Formula & Case & Functional & Remark & Result \\
\hline
bare W(110) surface & reaction WF6 → WF5* + F* at a full inhibitor layer of butanethiol (bound by BuSH → C4H9S* + ½ H2; 6.1 per nm²), less one molecule per cell,, 1.48 nm² cell & optB88-vdW//r²SCAN+rVV10 & not checked against measurements; a lower path may exist; the inhibitors move aside, over an unknown barrier; the reference layer relaxed to a lower form; the top may be a constrained point on the way into the layer & energy of the transition state with respect to the separated reactants -0.84 eV; change in transition-state energy due to the inhibitor (inhibited − uninhibited, most favorable site on each) 0.81 eV \\
bare Cu(111) & reaction [C2H4S2]H* + Ru(EtCp)2 → [C2H4S2]Ru(EtCp)* + EtCpH (Ru(EtCp)2 = bis(ethylcyclopentadienyl)ruthenium) at a full inhibitor layer of 1,2-ethanedithiol (bound by ethanedithiol → C2H5S2* + ½ H2; 6.1 per nm²), 1.48 nm² cell & r²SCAN+rVV10 & not checked against measurements & energy of the transition state with respect to the separated reactants 1.04 eV; activation energy E_a referenced to the adsorbed state 1.78 eV; ΔE_r for forming the adsorbed products from the non-interacting reactants -0.20 eV; reaction energy from the separated reactants to the separated products 1.27 eV \\